DFT results

* Ni₅Ag₄ (#12): PBEsol heat of formation 0.15 eV per atom
* Ba3SrAu8Al4Sn4 (I4mm): SOGGA11 heat of formation -0.68 eV per atom
* BaCoTe2O8 (C2/m): PBEsol heat of formation -1.22 eV per atom
* SrZn2Ge2 (P4/nmm): PBEsol heat of formation -0.40 eV per atom
* AlCr₅V₆ (#71): vdW-DF-C09 (remark: doubtful: it includes the strain energy of another functional's geometry) heat of formation -0.09 eV per atom
* Zn2SnGeW2O12 (P-3): r²SCAN heat of formation -1.92 eV per atom
* SmSF (#129): SevenNet-0 (machine-learned potential) heat of formation -3.00 eV per atom
* Cu₂AgZnLi₁₀ (#5): r²SCAN heat of formation -0.02 eV per atom
* Co3In2O8 (C2/m): OFR2 (remark: doubtful: it includes the strain energy of another functional's geometry) heat of formation -1.43 eV per atom
* ordered AlP₀.₅As₀.₅ (#166): LDA (remark: doubtful: it includes the strain energy of another functional's geometry) heat of formation -0.32 eV per atom
* TaSe₂ (#64): r²SCAN+D3(BJ) heat of formation -0.92 eV per atom
* Al₂In₂BAs₃P₂ (#8): PBEsol heat of formation -0.17 eV per atom
* In₅SbP₂S₃ (#25): PBEsol heat of formation -0.29 eV per atom
* VNb₄C₅ (#12): MACE-MPA-0 (machine-learned potential) heat of formation -0.52 eV per atom
* Ir₃Mn₃Zr₃SiGe₂ (#44): SevenNet-l3i5 (machine-learned potential) (remark: doubtful: it relaxed to a cell whose proportions differ from the given one's by over 8%) heat of formation -0.47 eV per atom
* ReWMoTaSe₈ (#25): r²SCAN+D3(BJ) heat of formation -0.63 eV per atom
* Pb3S2Se (P21/m): GAM (remark: doubtful: it includes the strain energy of another functional's geometry) heat of formation -0.41 eV per atom
* Au4Cu4Ge (I4/mmm): r²SCAN heat of formation 0.06 eV per atom
* BaIrGe (P213): PET-MAD-S 1.6 (machine-learned potential) heat of formation -0.75 eV per atom
* IrRuTaMg (#216): r²SCAN heat of formation -0.63 eV per atom
* ordered Al₀.₂Ga₀.₈P₀.₄As₀.₆ (#8): PET-OMAD-S+D3(BJ) (machine-learned potential) heat of formation -0.33 eV per atom
* PdAg4Zn5 (P4/mmm): MACE-MPA-0 (machine-learned potential) heat of formation -0.15 eV per atom
* TaInBaO₅ (#15): r²SCAN+D3(BJ)-ATM heat of formation -2.78 eV per atom
* TeAsCl (P63mc), sheet, 1 layer: LDA (remark: doubtful: it includes the strain energy of another functional's geometry) heat of formation -0.35 eV per atom